Simulation summary

* amorphous Ti70Ge19La11 oxide: r²SCAN (remark: a learned potential made the glass) zero-frequency dielectric constant 22.6
* amorphous SiO₂-P₂O₅ (molar ratio 83.7:16.3): r²SCAN (remark: a learned potential made the glass) zero-frequency dielectric constant 4.17
* amorphous Si₀.₅₇Al₀.₂₇Y₀.₁₆O₁.₃N₀.₃₂: r²SCAN (remark: a learned potential made the glass) zero-frequency dielectric constant 8.56
* amorphous SiO₂-ZrO₂-B₂O₃ (molar ratio 79.2:16.7:4.2): r²SCAN (remark: a learned potential made the glass) zero-frequency dielectric constant 5.37
* amorphous TiO₂-Nb₂O₅ (molar ratio 94.7:5.3): r²SCAN (remark: a learned potential made the glass) zero-frequency dielectric constant 32.8
* amorphous Si₀.₇₁Al₀.₂₃B₀.₀₆O₀.₅₇N₀.₈₆: r²SCAN (remark: a learned potential made the glass) zero-frequency dielectric constant 7.31
* amorphous B₂₀C₄₅N₉Si₂₆ (2.850 g/cc): r²SCAN (remark: a learned potential made the glass) zero-frequency dielectric constant 14.4
* amorphous Zn77In13Si10 oxide: r²SCAN (remark: a learned potential made the glass) zero-frequency dielectric constant 11.6
* amorphous Si₀.₅₄Al₀.₂₆La₀.₂O₀.₆₄N₀.₇₅: r²SCAN (remark: a learned potential made the glass) zero-frequency dielectric constant 12.0
* amorphous In₂O₃-SiO₂-WO₃-ZnO (molar ratio 17.6:35.3:23.5:23.5): r²SCAN (remark: a learned potential made the glass) zero-frequency dielectric constant 11.1
* amorphous HfO₂-Al₂O₃-Lu₂O₃ (molar ratio 69.3:16.3:14.4): r²SCAN (remark: a learned potential made the glass) zero-frequency dielectric constant 16.2
* amorphous Se₇₃Sb₂₀As₇: r²SCAN (remark: a learned potential made the glass) zero-frequency dielectric constant 20.5
* amorphous La₂O₃-HfO₂ (molar ratio 83.5:16.5): r²SCAN (remark: a learned potential made the glass) zero-frequency dielectric constant 26.5
* amorphous SiO₂-Al₂O₃-B₂O₃ (molar ratio 82.4:8.8:8.8): r²SCAN (remark: a learned potential made the glass) zero-frequency dielectric constant 4.08
* amorphous Sb29Ge11Se45Te15: r²SCAN (remark: a learned potential made the glass) zero-frequency dielectric constant 23.0
* amorphous SiO₁.₂₄N₀.₅₁: r²SCAN (remark: a learned potential made the glass) zero-frequency dielectric constant 4.92
* amorphous Zn54Ge21W20Sn5 oxide: r²SCAN (remark: a learned potential made the glass) zero-frequency dielectric constant 11.7
* amorphous ZnO-GeO₂-WO₃-Ga₂O₃ (molar ratio 55.7:30.9:10.3:3.1): r²SCAN (remark: a learned potential made the glass) zero-frequency dielectric constant 10.9
* amorphous Hf₀.₅₂Sc₀.₂₄Si₀.₁₇Al₀.₀₇O₀.₇₄N₀.₇₄: r²SCAN (remark: a learned potential made the glass) zero-frequency dielectric constant 20.7
* amorphous ZrO₂-PbO (molar ratio 72:28): r²SCAN (remark: a learned potential made the glass) zero-frequency dielectric constant 22.7
* amorphous ZnO-SiO₂-WO₃-In₂O₃ (molar ratio 41.3:31.7:21.2:5.8): r²SCAN (remark: a learned potential made the glass) zero-frequency dielectric constant 8.55
* amorphous SiO₂-B₂O₃-Al₂O₃ (molar ratio 66.7:26.7:6.7): r²SCAN (remark: a learned potential made the glass) zero-frequency dielectric constant 3.73
* amorphous Hf43Si29Al28 oxynitride with 44% N: r²SCAN (remark: a learned potential made the glass) zero-frequency dielectric constant 15.0
* amorphous Si70Al30 oxynitride with 30% N: r²SCAN (remark: a learned potential made the glass) zero-frequency dielectric constant 6.36